Computed values

Crystal, Symmetry, Case, Functional, Remark, Static dielectric constant κ, experiment
Sc4InAlN6, C2/m, -, PBEsol, -, 44.4, -
CaMgSe2, C2/m, -, PBEsol, -, 9.6, -
Sr2AlTaO6, I4/m, -, r²SCAN, -, 23.3, "SrAl0.5Ta0.5O3 (alloy, cubic perovskite, Fm-3m): static permittivity 11.8 (90 K, at 10 kHz)"
SrSc2Se4, Fd-3m, using the SrLu2Se4 cell parameters, PBEsol, -, 22.2, -
HfZr2PbO8, I-42m, at a pressure of 7.5 GPa, r²SCAN, -, 48.5, -
YSF, Pnma, "-3% biaxial strain in the (001) plane, other dimensions held", PBEsol, -, 11.3, -
Na2AcLuSe4, P2/m, -, PBEsol, -, 16.0, -
rock-salt SrO, Fm-3m, under biaxial strain of -1.6% in the (001) plane, r2SCAN+D3(BJ)-ATM, -, 16.1, unstrained SrO (Fm-3m): static permittivity 13
Zn4TaNbN6, C2, -, r²SCAN, -, 36.0, -
B3 BeSe, -, -, LDA, -, 7.7, -
ordered AlP0.75As0.25, R3m, -, PBEsol, -, 10.8, -
Sr4SbBiO, I4mm, -, PBEsol, doubtful: two programs disagree under PBEsol, 20.2, -
Li3MoO3F3, R3, +2% biaxial strain in the (0001) plane, r²SCAN, -, 10.8, -
foordite (SnNb2O6), -, "biaxially strained by -4.5% in the (001) plane, cell otherwise fixed", r²SCAN, -, 47.9, -
Cs2SnTeO6, R3, -, PBEsol, -, 8.1, -
Na2CsNbO4, I-42m, -, PBEsol, -, 6.9, -
RbInSbH, P3m1, using the RbGaSbH cell parameters, PBEsol, doubtful, 10.7, -
K2LiInCl6, P-3m1, -, PBEsol, -, 15.8, -
TaPO5, P4/nmm, -, r²SCAN, -, 11.5, -
BaAlGaSe4, Ama2, "uniaxial ε_[001] = +3%, ε_⊥ = 0", PBEsol, -, 9.6, -
Pb2Zn2Se3Te, C2, -, r²SCAN, -, 13.1, -
AgAlO2, Pna21, [001] axis strained uniaxially by +3%, PBEsol, doubtful, 10.2, -
Zn2SiO4-III, Pnma, "+1% biaxial strain in the (010) plane, other dimensions held", PBEsol, -, 6.9, "unstrained Zn2SiO4 (willemite, R-3): static permittivity 6.6 (ceramic, microwave frequency)"
Ba4MgSe5, R-3m, -, r²SCAN, -, 18.3, -
rhombohedral KNbO3, R3m, under biaxial strain of +1% in the (11-20) plane, r2SCAN+D3(BJ), -, 33.0, "unstrained KNbO3 (Amm2): static permittivity 700 (293 K, approximate value)"
AgSnGaF6, P3, under biaxial strain of +3% in the (0001) plane, r²SCAN, -, 29.6, -
Sc2Hf2O5Se2, I4/mmm, -, r2SCAN+D3(BJ), -, 24.1, -
Mg2TiO4, P-3m1, -, PBEsol, -, 9.8, "Mg2TiO4 (Fd-3m): static permittivity 14 (ceramic, approximate)"
Zr2Rh2AsP, P-4m2, -, r²SCAN, -, 21.1, -
MgCd3S2Te2, Cm, -, r²SCAN, -, 9.5, -
Mg3CdTeS3, R3m, -1% uniaxial strain along [11-20], r²SCAN, -, 7.4, -
ilmenite-type MgSiO3, -, [1-100] axis strained uniaxially by -1.5%, r²SCAN, -, 9.1, "unstrained MgSiO3 (phase not stated): static permittivity 6 (ceramic, at 1 MHz)"